Computed values

| Compound | System | Functional | Highest harmonic wavenumber [cm-1] |
|---|---|---|---|
| aqueous [VOCl(OH)(H2O)3]⁺ | distorted octahedral, singlet | B3LYP-D4/C-PCM with no outer waters | 3823 |